Formula  Symmetry  System  Theory  Remark  log10 of the vacancy concentration per host atom required to trap 50% of the He at 100 °C  log10 of the vacancy concentration per host atom required to trap 50% of the He at 400 °C  log10 of the vacancy concentration per host atom required to trap 50% of the He at 800 °C
Al (aluminum)  Fm-3m, no. 225  He bound to a monovacancy  RPBE on rescaled r2SCAN geometries  not checked against measurements  -33.5  -18.4  -11.3
RhSi  Pnma  He trapped at a vacancy of Si  PBEsol on rescaled r2SCAN geometries  not checked against measurements  -31.7  -18.0  -11.7